Simulation summary

1. reactant complex of the gas-phase oxidative addition Ir(acac)(CO) + CH3OH → IrH(CH3O)(acac)(CO), singlet; acac: acetylacetonate: ωB97M-V//ωB97X-D3(BJ) (remark: not checked against measurements) relative enthalpy at 298 K (vs. separated reactants) -135.7 kJ mol⁻¹
2. Si(OH)(OSiH3)3···CH3NH2 product complex formed from NH3 and Si(OCH3)(OSiH3)3 in the gas phase, singlet; second reactant: a molecular model of a methoxy group; surface modeled: silica: PBE0-D3(BJ)//ωB97X-D3(BJ) (remark: not checked against measurements) relative enthalpy at 298 K (vs. separated reactants) -57.1 kJ mol⁻¹
3. an intermediate of the gas-phase ligand exchange Ta(CH3)3Cl2 + AlH3 → TaH(CH3)2Cl2 + AlH2(CH3), singlet, with both the old and the new bonds: PBE0-D3(BJ)//ωB97X-D3(BJ) (remark: not checked against measurements) relative enthalpy at 298 K (vs. separated reactants) -75.7 kJ mol⁻¹
4. intermediate of the gas-phase ligand exchange Ru(Me-amd)2(CO)2 + Al(CH3)3 → Ru(Me-amd)(CH3)(CO)2 + Al(Me-amd)(CH3)2, singlet, with both the old and the new bonds; Me-amd: N,N'-dimethylacetamidinate: r²SCAN-D4//ωB97X-D3(BJ) (remark: not checked against measurements) relative enthalpy at 298 K (vs. separated reactants) -82.2 kJ mol⁻¹